First-principles data

With r2SCAN+U, we obtain for a chemically disordered alloy of Y2Mo1.75Ti0.25O7 in I41/a a mean magnitude of m_s(Mo) inside atomic spheres of 1.14 Bohr magnetons.